TiPd2Zn3 in P4mm, (110) surface, 6.7 Å film
functional: r2SCAN
vacuum work function: 4.5 eV

LuLaO2 in R-3m, (11-20) surface, 5.1 Å film
functional: SG4
vacuum work function: 2.7 eV

Ta6Nb in R-3, (11-20) surface, 12.3 Å film
functional: vdW-DF
vacuum work function: 3.8 eV

Ti2PdN in R-3m, (11-20) surface, 5.9 Å film
functional: HISS
vacuum work function: 3.3 eV

La2Ru2Al in Immm, (100) surface, 8.0 Å film
functional: PBEsol
vacuum work function: 3.2 eV

Hf2In5, (100) thin film, about 10 Å thick, with Tl for the outermost In
functional: v2-sregTM
vacuum work function: 3.8 eV

Au8ZnAl2 in P-1, (001) surface, 19.8 Å film
functional: r2SCAN
remark: doubtful: the cells may differ in a second way, such as a distortion that only some of them made, so their differences needn't come from the stated change
vacuum work function: 4.9 eV

LuWO4 in P2/c, (010) surface, 5.5 Å film
functional: HSE06
vacuum work function: 3.6 eV